[HISS] substitutional W on the Hf site near the interface of amorphous HfO2 on monolayer WS2, 7-coordinated site (all O) in amorphous HfO2, 2.2 Å away from interface 1 (remark: one site in one model; not converged with the cell's size; its depth differs with its charge; the same calculation in HSE06 missed its lab check): (+2/+1) charge transition level above the VBM of monolayer WS2 = 1.67 eV